When LaRh3In4 (Im-3m, no. 229) is calculated with HISS (remark: doubtful: it includes the strain energy of another functional's geometry), the mixing energy relative to RhIn and LaIn in the Pm-3m structure is 632.2 meV per atom.
When La3RhIn4 (Im-3m, no. 229) is calculated with BEEF-vdW (remark: doubtful: the cell and its end members may not have kept one structure), the mixing energy relative to RhIn and LaIn in the Pm-3m structure is 248.9 meV per atom.